[PBE+D3] InGaTe2 in P-6m2, hexagonal, chlorine atom occupying a tellurium lattice site (Cl(Te)) (next to 3 Ga), substitution level 1/16 (remark: doubtful): net spin moment of the cell = 0.001 μB, largest spin moment on one atom = 0.000 μB
[AM05] Cs2Na2PBr in P4mm, tetragonal, lead atom occupying a sodium lattice site (Pb(Na)), dopant: Pb, 25%: net spin moment of the cell = 1 μB, largest spin moment on one atom = 0.320 μB
[r2SCAN] ScGaO3 in Cm, monoclinic, cadmium atom occupying a scandium lattice site (Cd(Sc)) (6-fold site), substitution level 1/6: net spin moment of the cell = 1 μB, largest spin moment on one atom = 0.226 μB
[r2SCAN] MgSe2O5 in Pbcn, orthorhombic, indium atom occupying a selenium lattice site (In(Se)), substitution level 1/8: net spin moment of the cell = 1 μB, largest spin moment on one atom = 0.259 μB
[r2SCAN] Ba3HfTi2O9 in Pmm2, orthorhombic, neutral vacant barium site (Va(Ba)) (site 2 of 2), calculated in a cell of 30 atoms: net spin moment of the cell = 2 μB, largest spin moment on one atom = 0.408 μB
[PBE] GeSiN2O in P2_1, monoclinic, sulfur atom occupying a nitrogen lattice site (S(N)) (next to 1 Ge and 2 Si), dopant: S, 12.5%: net spin moment of the cell = 1 μB, largest spin moment on one atom = 0.647 μB
[PBE+D3(BJ)] Mo2Se3Te in Pmn2_1, orthorhombic, vanadium atom occupying a molybdenum lattice site (next to 3 Se and 3 Te), substitution level 1/8 (remark: doubtful: the moment doesn't fit the electron count, so bands are partly filled on this k-mesh): net spin moment of the cell = 0.502 μB, largest spin moment on one atom = 0.183 μB
[WC] ilmenite-type LiNbO3, hafnium atom occupying a niobium lattice site (Hf(Nb)), substitution level 1/8: net spin moment of the cell = 0.999 μB, largest spin moment on one atom = 0.092 μB
[LDA] Pb4SnSe3Te2 in Cm, monoclinic, bismuth atom occupying a tellurium lattice site (Bi(Te)) (site 2 of 2), substitution level 1/6 (remark: doubtful): net spin moment of the cell = 0.007 μB, largest spin moment on one atom = 0.001 μB
[PBEsol] Li3BiS3 in R3c, Pb substituting for Bi, 12.5% Pb (remark: doubtful: the moment doesn't fit the electron count, so bands are partly filled on this k-mesh): net spin moment of the cell = 0.750 μB, largest spin moment on one atom = 0.081 μB
[HSE06] HfNbCrN3 in P3m1, neutral Hf vacancy, 24-atom cell (remark: doubtful: the cells may differ in a second way, such as a distortion that only some of them made, so their differences needn't come from the stated change): net spin moment of the cell = 10 μB, largest spin moment on one atom = 2.435 μB
[PBE+D3] Cu2GaAlO4 in P-3m1, trigonal, neutral antisite copper on the gallium sublattice (Cu(Ga)), 32-atom supercell at -1.2% (0001) epitaxial strain (remark: doubtful): net spin moment of the cell = 0.109 μB, largest spin moment on one atom = 0.055 μB
[PBEsol] BaTiO3 in C222_1, orthorhombic, neutral vacant oxygen site (Va(O)) (site 4 of 5), calculated in a cell of 30 atoms (remark: doubtful: the moment doesn't fit the electron count, so bands are partly filled on this k-mesh): net spin moment of the cell = 0.877 μB, largest spin moment on one atom = 0.123 μB
[LDA] AlBN2 in Cm, neutral B vacancy, 32-atom cell: net spin moment of the cell = 3 μB, largest spin moment on one atom = 0.447 μB
[revPBE] NiO in R-3m, rhombohedral, bismuth atom occupying a nickel lattice site (Bi(Ni)), -3% (0001) epitaxial strain, dopant fraction 1/14 (remark: doubtful: the moment doesn't fit the electron count, so bands are partly filled on this k-mesh): net spin moment of the cell = 2.04 μB, largest spin moment on one atom = 1.304 μB
[LDA] GeSi2N4 in Pm, monoclinic, neutral vacant nitrogen site (Va(N)) (site 8 of 8), calculated in a cell of 28 atoms (remark: doubtful): net spin moment of the cell = 0.387 μB, largest spin moment on one atom = 0.194 μB